DFT results

gas-phase dissociative ionization e⁻ + SiMe3(NH2) → SiMe3⁺ + NH2 + 2 e⁻ | B2GP-PLYP-D3(BJ)//ωB97X-D3(BJ) (remark: not checked against measurements) | thermochemical onset at 0 K: 10.74 eV
amorphous indium zinc oxide with an atomic In:Zn ratio of 5:1, In atom (bonded to 5 O; 3.62 Å from the defect) at an O vacancy (charge +2; the missing O was bonded to 1 In and 2 Zn; nearest metals In at 2.4 Å, Zn at 2.4 Å, Zn at 2.7 Å, In at 3.6 Å and In at 3.7 Å) | r²SCAN (remark: not checked against measurements; a learned potential made the glass; without the cell's charged background, about 0.2 eV higher per unit of positive charge; with the core hole its sign may differ) | initial-state In 1s core-level binding energy shift relative to the In average in the defect-free film: 0.16 eV | defect-induced initial-state shift in the In 1s binding energy of the same atom: 0.12 eV
bare W(110), reaction Hf(OtBu)4 → C16H35HfO4* + H* (by C-H scission; Hf(OtBu)4 = tetrakis(tert-butoxo)hafnium) at a full inhibitor layer of trimethoxy(propyl)silane (bound by Si(nPr)(OMe)3 → SiC5H13O2* + CH2O* + ½ H2; 2.0 per nm²), 1.48 nm² cell, gas at 10 Pa | transition-state theory on r²SCAN+rVV10 (remark: not checked against measurements; an unconfirmed saddle; the inhibitors move aside, over an unknown barrier; with estimated vibrations) | Arrhenius E$_a$ of the reaction from the adsorbed state at 250 °C: 1.76 eV | log10(ν / s⁻¹) of the reaction out of the adsorbed state at 250 °C: 9.7 | log10[k(250 °C)/s⁻¹] for the adsorbed precursor state reacting: -7.2 | base-10 logarithm of the reverse rate coefficient in s⁻¹ at 250 °C: 5.6 | log10 of the reaction probability at 250 °C: -18.9
SiI* dissociation to I* and Si* on Si-terminated PtSi(011) (indexed with b < a < c) | RPBE//rev-vdW-DF2 | activation energy from the adsorbed reactant: 0.14 eV
low-density amorphous structure of InGaZnO$_4$ at 5.53 grams per cubic centimetre, O atom (bonded to 2 In and 1 Zn; 2.72 Å from the defect) at interstitial H (charge +1; as a hydroxyl; nearest metals In at 2.6 Å, In at 2.6 Å, In at 2.7 Å, Ga at 2.8 Å and Ga at 2.8 Å) | LAK on r²SCAN geometries (remark: such values missed their lab check; a learned potential made the glass; includes a lasting rearrangement of the glass) | C_Q(¹⁷O): 4.82 MHz
hydroxylated hexagonal La2O3(0001), with 10.0 OH per nm², (dimethylamino)trimethylsilane adsorbed, 1.20 nm² cell, gas at 10 Pa | transition-state theory on optB88-vdW//r²SCAN+rVV10 (remark: not checked against measurements; the slab has a lower form; the surface has many forms, and lower ones may exist) | log10 θ$_{eq}$ of the intact molecule at 250 °C, neglecting reactions: -6.2
N vacancy near the interface of a SiO$_2$ layer on top of Si$_3$N$_4$, at a depth of 6.2 Å in amorphous Si$_3$N$_4$ from interface 2, 3-fold coordinated by Si | r²SCAN (remark: one site in one model; the glass itself may hold the carrier; a nearby site is lower; a lower state of another sort isn't counted; includes a wider rearrangement of the stack; not converged with the cell's size; the same calculation in HSE06 missed its lab check) | +3/+1 trap level above the valence band edge of amorphous Si$_3$N$_4$: 0.00 eV
aqueous-phase scission of the silicon–oxygen bond in Si(OSiH$_3$)F$_2$-OSiH$_3$ (a molecular model for SiO$_2$) by HF, 3 additional explicit water molecules, 1 M etchant, associative mechanism | r²SCAN-D4/SMD//B3LYP-D4 (remark: this method missed its lab check; the change with temperature is unreliable) | log10 of the reaction rate per bond in 1/s from the Eyring equation at 80 °C with 1 M etchant: 5.1
amorphous In-Ga-Zn oxide (In:Ga:Zn = 1:1:4), O atom (bonded to 2 Ga and 1 Zn; 2.80 Å from the defect) at an O vacancy holding two H (charge 0; as two H on metals; the missing O was bonded to 1 Ga and 2 Zn; nearest metals Zn at 1.8 Å, Zn at 1.9 Å, Ga at 2.4 Å, Zn at 3.3 Å and Ga at 3.3 Å) | LAK on r²SCAN geometries (remark: such values missed their lab check; a learned potential made the glass) | C_Q(¹⁷O): 4.43 MHz
the gas-phase reaction BCl2(NEt2) → BCl2(NHEt) + C2H4 | transition-state theory on CCSD(T)//PBE0-D3(BJ) (remark: not checked against measurements) | common logarithm of the unimolecular rate coefficient in the high-pressure limit (s⁻¹), 200 °C: -24.5 | common logarithm of the unimolecular rate coefficient in the high-pressure limit (s⁻¹), 300 °C: -17.7 | common logarithm of the unimolecular rate coefficient in the high-pressure limit (s⁻¹), 400 °C: -12.9
alpha-quartz silica in #154, Ge dopant on a Si site, in the q = 0 charge state | r²SCAN (remark: such values missed their lab check; the frozen core may make Si's shifts 10 to 20% too large) | initial-state Si 2p BE shift vs. the perfect crystal (avg. of 4 atoms, 3.1 Å from defect center): -0.01 eV | Si 2p E$_B$(defective) − E$_B$(pristine) in the initial-state picture for an atom 4.9 Å from the defect centre: 0.04 eV
unpassivated clean AlAs(110) surface, reaction Sb (adatom) + As (top layer) → Sb (top layer) + As (adatom) (incorporation of an adatom), 1.36 nm² simulation cell | rev-vdW-DF2//r²SCAN+rVV10 (remark: not checked against measurements) | ΔE of incorporation (negative = energetically favorable): 0.52 eV
gaseous GaMe2Br, name: bromodimethylgallium | binary-encounter-Bethe (BEB) theory on Hartree-Fock orbitals with an ωB97M-V threshold (remark: not checked against measurements) | Maxwellian EII rate coefficient at kT_e = 2 eV: 3.4e-16 m³/s | Maxwellian EII rate coefficient at kT_e = 3 eV: 2.9e-15 m³/s | Maxwellian EII rate coefficient at kT_e = 5 eV: 1.9e-14 m³/s | Maxwellian EII rate coefficient at kT_e = 10 eV: 9.4e-14 m³/s
diamond cubic silicon, substitutional Y atom, charge +1, atom: Si with 3 Si at 2.35 to 2.36 Å and 1 Y at 2.86 Å, 2.9 Å from the defect | r²SCAN ΔSCF (remark: such values missed their lab check; one k-point can split like atoms by about 0.3 eV; the frozen core may make Si's shifts 10 to 20% too large) | Si 2p core-level shift relative to the perfect crystal: -0.53 eV | Si 2p BE shift due to initial-state effects, relative to the perfect lattice: -0.50 eV | screening contribution to the Si 2p binding-energy shift with respect to the pristine crystal: -0.03 eV
freestanding rutile-type TiO$_2$ (P42/mnm) nanosheet with (100) faces and a thickness of 6 cation layers, 3 × (NH in place of O) per 54 Å² on each face, 2×2 supercell | r²SCAN on r²SCAN+rVV10 geometries (remark: not checked against measurements; sensitive to the arrangement of H) | vacuum-level difference ΔE$_{vac}$ between the two sides (absolute value): 0.03 eV
Pca2₁ HfO$_2$ with 6.25% Mg on cation sites, compensated by vacancies on 3.12% of O sites, (001) film, +2% epitaxial strain, one Hf$_{30}$Mg$_2$O$_{62}$ SQS supercell | r²SCAN+rVV10 (remark: not checked against measurements) | mean static dielectric constant at fixed strain: 22.5 | static relative permittivity ε$_r$ along the film normal at constant strain: 23.5 | average high-frequency dielectric constant ε$_∞$: 4.58 | static relative permittivity ε$_r$ along the long axis a at constant strain: 19.6 | ε$_b$ at fixed strain (static): 24.5 | κ along the polar axis c (static, fixed strain): 23.5